Simulation summary

HISS run on CoLaRh [Imma] (remark: not the ground state) finished: magnetic moment = 0.6 μB/atom
HSEsol run on Nb2Cu3 [Immm], on the lattice of Nb2Pd3 finished: density of states within about 0.2 eV of the Fermi level = 0.616 states/eV per atom
AM05 run on Mg2SrBr6 [P-62m] finished: electron effective mass = 0.26 m_e
r2SCAN+D3(BJ) run on 3R-WS2 [R3m] finished: theoretical smallest direct gap = 1.968 eV [measured: smallest direct gap = 2.06 eV (3R, 77 K, A exciton transition energy, exciton binding not added)]
SevenNet-0 (machine-learned potential) run on Ru5Al2 [R-3m] finished: elastic constant C11 = 204.6 GPa, elastic constant C12 = 272.5 GPa, elastic constant C13 = 154.5 GPa, elastic constant C33 = 194.4 GPa, elastic constant C44 = 18.26 GPa
B1WC run on C5GeSi6 [P31m] finished: theoretical smallest direct gap = 2.358 eV
r2SCAN meta-GGA run on tantalum(V) oxide [Pbam] finished: energy relative to the Cmmm structure = 99.72 meV/atom
GGA-PBEsol run on yttrium borate [P2_1/m], on the lattice of LaBO3 finished: theoretical smallest direct gap = 4.311 eV
r2SCAN meta-GGA run on Cl6FrPt [R-3m] finished: formation energy = -0.9 eV/atom
DFT-LDA run on CaCl2 [Fm-3m] finished: theoretical smallest direct gap = 4.455 eV [measured: CaCl2 (Pnnm): band gap = 10.5 eV (single crystal, XPS and quantum yield)]
RPA@r2SCAN run on HfAuAl [F-43m] finished: formation energy = -0.5 eV/atom
GGA-PBEsol run on GeMg2P4Sn [I-4] finished: volume = 23 Å³/atom
HSE06 hybrid DFT run on OsV2 [P-3m1] finished: formation energy = -0.5 eV/atom
HSE06 hybrid DFT run on CN4Ta2W3 [P-6m2] (remark: doubtful: it includes the strain energy of another functional's geometry) finished: formation energy = -0.4 eV/atom
PET-OMat-S (machine-learned potential) run on Al5CoTa2 [Cmmm] (remark: not the ground state) finished: volume = 15 Å³/atom
r2SCAN+rVV10 run on C4NbSi2Ta [P3m1], -1.5% biaxial strain in the (10-10) plane finished: theoretical band gap = 0.0 eV